DFT results

Formula & Case & Method & Result \\
\hline
gaseous Pt(MeCp)Me3 & - & PBE0-D3(BJ) & minimum Pt-C distance from the central atom to a ligand 2.051 angstrom; longest Pt–C distance from central atom to ligand 2.331 angstrom; partial charge on the central Pt from IAO population analysis 1.02 e; Bader partial charge on the Pt centre 0.53 e \\
gaseous Pt(CO)3(PH3)⁻ & doublet, in loosely held pieces, anion of: tricarbonyl(phosphine)platinum & ωB97X-D3(BJ) & shortest platinum–carbon distance 1.908 angstrom; R_Pt–P 4.243 angstrom \\
gaseous Pt(MeCp)Me2 & name: dimethyl(methylcyclopentadienyl)platinum & ωB97X-D3(BJ) & shortest central atom–ligand distance d(Pt–C) 2.046 angstrom; longest Pt(center)–C(ligand) distance 2.325 angstrom; C-Pt-C bond angle 86 °; C-Pt-MeCp angle 137 degrees \\
gaseous Pt(MeCp)Me2⁻ & singlet, anion of: dimethyl(methylcyclopentadienyl)platinum & ωB97X-D3(BJ) & shortest central atom–ligand distance d(Pt–C) 2.043 angstrom; longest Pt(center)–C(ligand) distance 2.845 angstrom; C-Pt-C bond angle 84 °; C-Pt-MeCp angle 136 degrees \\